DFT results

- MoCrCoIr (space group Pmmm, no. 47): r2SCAN plasma frequency ω_p 5.51 eV, root mean square (RMS) electron velocity on the Fermi surface 4.32 ×10⁵ m/s, ρλ 7.86 ×10⁻¹⁶ Ω m², smallest principal plasma frequency 4.71 eV, maximum plasma frequency 5.97 eV, resistivity × MFP along the best axis 6.49 ×10⁻¹⁶ Ω m²
- Y3Zn4Si4 (space group Immm, no. 71): r2SCAN plasma frequency ω_p 3.71 eV, root mean square (RMS) electron velocity on the Fermi surface 6.10 ×10⁵ m/s, ρλ 23.2 ×10⁻¹⁶ Ω m², smallest principal plasma frequency 3.32 eV, maximum plasma frequency 3.95 eV, resistivity × MFP along the best axis 21.8 ×10⁻¹⁶ Ω m²
- NiPd3 (space group Pmm2, no. 25): r2SCAN plasma frequency ω_p 5.21 eV, root mean square (RMS) electron velocity on the Fermi surface 3.60 ×10⁵ m/s, ρλ 8.49 ×10⁻¹⁶ Ω m², smallest principal plasma frequency 4.30 eV, maximum plasma frequency 5.98 eV, resistivity × MFP along the best axis 6.63 ×10⁻¹⁶ Ω m²
- ZrTiFe2 (space group P4/mmm): r2SCAN plasma frequency ω_p 5.60 eV, root mean square (RMS) electron velocity on the Fermi surface 5.26 ×10⁵ m/s, ρλ 8.87 ×10⁻¹⁶ Ω m², smallest principal plasma frequency 5.56 eV, maximum plasma frequency 5.62 eV, resistivity × MFP along the best axis 8.85 ×10⁻¹⁶ Ω m²
- FePd2Pt (space group P4/mmm): r2SCAN plasma frequency ω_p 6.67 eV, root mean square (RMS) electron velocity on the Fermi surface 6.09 ×10⁵ m/s, ρλ 7.61 ×10⁻¹⁶ Ω m², smallest principal plasma frequency 4.56 eV, maximum plasma frequency 7.50 eV, resistivity × MFP along the best axis 5.84 ×10⁻¹⁶ Ω m²
- La4W3N10 (space group I4/mmm): r2SCAN plasma frequency ω_p 1.64 eV, root mean square (RMS) electron velocity on the Fermi surface 2.51 ×10⁵ m/s, ρλ 72.9 ×10⁻¹⁶ Ω m², smallest principal plasma frequency 0.44 eV, maximum plasma frequency 1.98 eV, resistivity × MFP along the best axis 52.0 ×10⁻¹⁶ Ω m²
- Sr4RhPt (space group C2/c): r2SCAN plasma frequency ω_p 2.27 eV, root mean square (RMS) electron velocity on the Fermi surface 3.81 ×10⁵ m/s, ρλ 38.6 ×10⁻¹⁶ Ω m², smallest principal plasma frequency 1.78 eV, maximum plasma frequency 2.87 eV, resistivity × MFP along the best axis 25.6 ×10⁻¹⁶ Ω m²
- Ta2CoNiIr2Zn2 (space group P-4m2): r2SCAN plasma frequency ω_p 3.42 eV, root mean square (RMS) electron velocity on the Fermi surface 3.79 ×10⁵ m/s, ρλ 16.3 ×10⁻¹⁶ Ω m², smallest principal plasma frequency 3.40 eV, maximum plasma frequency 3.46 eV, resistivity × MFP along the best axis 16.3 ×10⁻¹⁶ Ω m²
- Ba2Pd4InGe3 (space group P-4m2, no. 115): r2SCAN plasma frequency ω_p 4.10 eV, root mean square (RMS) electron velocity on the Fermi surface 4.61 ×10⁵ m/s, ρλ 14.7 ×10⁻¹⁶ Ω m², smallest principal plasma frequency 3.17 eV, maximum plasma frequency 4.49 eV, resistivity × MFP along the best axis 12.1 ×10⁻¹⁶ Ω m²
- Ba2MgAu3Zn4 (space group P-4m2, no. 115): r2SCAN plasma frequency ω_p 4.63 eV, root mean square (RMS) electron velocity on the Fermi surface 6.50 ×10⁵ m/s, ρλ 15.8 ×10⁻¹⁶ Ω m², smallest principal plasma frequency 3.35 eV, maximum plasma frequency 5.16 eV, resistivity × MFP along the best axis 13.0 ×10⁻¹⁶ Ω m²
- CeAg2SnBr8 (space group P2/m): r2SCAN+rVV10 plasma frequency ω_p 1.40 eV, root mean square (RMS) electron velocity on the Fermi surface 1.65 ×10⁵ m/s, ρλ 68.0 ×10⁻¹⁶ Ω m², smallest principal plasma frequency 0.49 eV, maximum plasma frequency 2.25 eV, resistivity × MFP along the best axis 27.9 ×10⁻¹⁶ Ω m²
- BaCa4Ag5 (space group P4/mmm): r2SCAN plasma frequency ω_p 4.69 eV, root mean square (RMS) electron velocity on the Fermi surface 5.69 ×10⁵ m/s, ρλ 14.4 ×10⁻¹⁶ Ω m², smallest principal plasma frequency 4.26 eV, maximum plasma frequency 4.89 eV, resistivity × MFP along the best axis 12.9 ×10⁻¹⁶ Ω m²
- Y3Mg9Ag2 (space group Immm, no. 71): r2SCAN plasma frequency ω_p 3.38 eV, root mean square (RMS) electron velocity on the Fermi surface 4.04 ×10⁵ m/s, ρλ 19.7 ×10⁻¹⁶ Ω m², smallest principal plasma frequency 3.17 eV, maximum plasma frequency 3.74 eV, resistivity × MFP along the best axis 18.7 ×10⁻¹⁶ Ω m²
- CaIn3Sn (space group Cmcm, no. 63): r2SCAN plasma frequency ω_p 4.58 eV, root mean square (RMS) electron velocity on the Fermi surface 7.64 ×10⁵ m/s, ρλ 19.6 ×10⁻¹⁶ Ω m², smallest principal plasma frequency 3.17 eV, maximum plasma frequency 5.30 eV, resistivity × MFP along the best axis 15.8 ×10⁻¹⁶ Ω m²
- SrIrAl5 (space group P4/mmm, no. 123): r2SCAN plasma frequency ω_p 4.55 eV, root mean square (RMS) electron velocity on the Fermi surface 7.44 ×10⁵ m/s, ρλ 18.3 ×10⁻¹⁶ Ω m², smallest principal plasma frequency 3.52 eV, maximum plasma frequency 4.98 eV, resistivity × MFP along the best axis 15.1 ×10⁻¹⁶ Ω m²
- ErCoC (space group P42/mmc): r2SCAN plasma frequency ω_p 1.03 eV, root mean square (RMS) electron velocity on the Fermi surface 1.55 ×10⁵ m/s, ρλ 76.0 ×10⁻¹⁶ Ω m², smallest principal plasma frequency 0.92 eV, maximum plasma frequency 1.07 eV, resistivity × MFP along the best axis 72.8 ×10⁻¹⁶ Ω m²
- Ag14InBi (space group P4/mmm, no. 123): r2SCAN plasma frequency ω_p 6.01 eV, root mean square (RMS) electron velocity on the Fermi surface 9.29 ×10⁵ m/s, ρλ 13.7 ×10⁻¹⁶ Ω m², smallest principal plasma frequency 5.67 eV, maximum plasma frequency 6.17 eV, resistivity × MFP along the best axis 12.8 ×10⁻¹⁶ Ω m²
- Pd8B2Sb (space group C2/m, no. 12): r2SCAN plasma frequency ω_p 4.40 eV, root mean square (RMS) electron velocity on the Fermi surface 5.42 ×10⁵ m/s, ρλ 14.5 ×10⁻¹⁶ Ω m², smallest principal plasma frequency 3.83 eV, maximum plasma frequency 4.81 eV, resistivity × MFP along the best axis 11.9 ×10⁻¹⁶ Ω m²
- PbV6O11 (space group C2/m): r2SCAN+U plasma frequency ω_p 0.35 eV, root mean square (RMS) electron velocity on the Fermi surface 0.95 ×10⁵ m/s, ρλ 412 ×10⁻¹⁶ Ω m², smallest principal plasma frequency 0.04 eV, maximum plasma frequency 0.58 eV, resistivity × MFP along the best axis 154 ×10⁻¹⁶ Ω m²
- MgTiB4 (space group P6/mmm, no. 191): r2SCAN plasma frequency ω_p 4.43 eV, root mean square (RMS) electron velocity on the Fermi surface 7.27 ×10⁵ m/s, ρλ 18.6 ×10⁻¹⁶ Ω m², smallest principal plasma frequency 4.20 eV, maximum plasma frequency 4.86 eV, resistivity × MFP along the best axis 15.2 ×10⁻¹⁶ Ω m²
- La5PTe4 (space group I4/mmm, no. 139): r2SCAN+rVV10 plasma frequency ω_p 3.73 eV, root mean square (RMS) electron velocity on the Fermi surface 5.76 ×10⁵ m/s, ρλ 21.3 ×10⁻¹⁶ Ω m², smallest principal plasma frequency 2.74 eV, maximum plasma frequency 4.13 eV, resistivity × MFP along the best axis 17.5 ×10⁻¹⁶ Ω m²
- Ni2RuRh5 (space group I4/mmm, no. 139): r2SCAN plasma frequency ω_p 6.91 eV, root mean square (RMS) electron velocity on the Fermi surface 5.26 ×10⁵ m/s, ρλ 5.76 ×10⁻¹⁶ Ω m², smallest principal plasma frequency 6.88 eV, maximum plasma frequency 6.93 eV, resistivity × MFP along the best axis 5.70 ×10⁻¹⁶ Ω m²
- Ti2Rh6B (space group Fm-3m, no. 225): r2SCAN plasma frequency ω_p 4.57 eV, root mean square (RMS) electron velocity on the Fermi surface 4.41 ×10⁵ m/s, ρλ 11.0 ×10⁻¹⁶ Ω m²
- Ti4PtIn (space group C2/m, no. 12): r2SCAN plasma frequency ω_p 3.53 eV, root mean square (RMS) electron velocity on the Fermi surface 3.53 ×10⁵ m/s, ρλ 14.8 ×10⁻¹⁶ Ω m², smallest principal plasma frequency 2.33 eV, maximum plasma frequency 4.73 eV, resistivity × MFP along the best axis 8.62 ×10⁻¹⁶ Ω m²